[transition-state theory on ωB97M-V//r2SCAN+rVV10] amorphous HfO2 surface with an OH density of 6.7 nm⁻², reaction O-H* + Si3H8 → O-SiH2(SiH3)* + SiH4, surface cell area 1.19 nm², p = 10 Pa (remark: r2SCAN+rVV10 missed its lab check on sticking probabilities; one patch of a glass that a learned potential made; with estimated vibrations): log10 of the rate constant of the reaction from the adsorbed state in s⁻¹ (250 °C) = -0.3
[RPBE//r2SCAN+rVV10] pristine (100) surface of TiN, H2 adsorbed on a full inhibitor layer of N,N-dimethylaniline (bound by PhNMe2 → C8H10N* + ½ H2; 2.2 per nm²), surface cell area 1.78 nm² (remark: r2SCAN+rVV10 missed its lab check on layers' densities and losses): molecular adsorption energy (negative if bound) = 0.06 eV
[transition-state theory on optB88-vdW//r2SCAN+rVV10] amorphous SiO2 with 4.1 OH per nm², reaction [C10H22Si]H* + RuO4 → [C10H22Si]ORuO2(OH)* at a full inhibitor layer of (dimethylamino)dimethyl(octyl)silane (bound by SiMe2(nOct)(NMe2) + H* → SiC10H23* + C2H7N; 2.8 per nm²), less one molecule per cell,, 1.45 nm² cell, gas at 10 Pa (remark: not checked against measurements; one patch of a glass that a learned potential made; the reference layer relaxed to a lower form; the slab has a lower form; with estimated vibrations): log10 of the net rate per site in s⁻¹, ignoring competing reactions (150 °C) = -4.2, log10 of the net rate per site in s⁻¹, ignoring competing reactions (250 °C) = -3.7, log10 of the net rate per site in s⁻¹, ignoring competing reactions (350 °C) = -4.9
[rev-vdW-DF2//r2SCAN+rVV10] clean (110) surface of tungsten, reaction HfCp(NMe2)3 → Hf(C5H5)(NMe2)2* + NMe2* (HfCp(NMe2)3 = (cyclopentadienyl)tris(dimethylamido)hafnium) at a full inhibitor layer of 1-octanethiol (bound by OctSH → C8H17S* + ½ H2; 6.1 per nm²), less one molecule per cell,, surface cell area 1.48 nm² (remark: not checked against measurements; from a constrained structure, not a true saddle; the inhibitors move aside, over an unknown barrier): transition-state energy (relative to the separated reactants) = 8.68 eV, activation barrier (from the adsorbed state) = 9.22 eV, shift of the transition-state energy by the inhibitor (inhibited less uninhibited surface, each at its best site) = 11.06 eV
[transition-state theory on rev-vdW-DF2//r2SCAN+rVV10] clean (111) surface of copper, reaction [C8H17O3P]H* + HfCl4 → [C8H17O3P]HfCl3* + HCl at a full inhibitor layer of octylphosphonic acid (bound by OctPO3H2 → PC8H18O3* + ½ H2; 5.4 per nm²), less one molecule per cell,, surface cell area 1.48 nm², p = 10 Pa (remark: not checked against measurements; from a constrained structure, not a true saddle; the reference layer relaxed to a lower form; the top may be a constrained point on the way into the layer; with estimated vibrations): Arrhenius activation energy of the reaction from the adsorbed state (250 °C) = 1.20 eV, log10 of the rate constant of the reaction from the adsorbed state in s⁻¹ (250 °C) = 0.5, log10 of the reaction probability per collision (250 °C) = -14.5
[r2SCAN+rVV10] bare Ru(0001), tetrakis(dimethylamido)hafnium adsorbed on a full inhibitor layer of butyltrihydroxysilane (bound by Si(nBu)(OH)3 → SiC4H11O3* + ½ H2; 5.1 per nm²), 1.57 nm² cell (remark: not checked against measurements): molecular adsorption energy (negative if bound) = -0.67 eV